[GFN1-xTB (tight binding)] trigonal Ge4SiC (space group No. 156), 10 GPa: volume = 17.8 Å³ per atom
[sX-LDA] trigonal WMo2S2Se2Te2 (space group No. 156), P3m1 ordering, 0% unlike pairs: theoretical band gap = 0.00 eV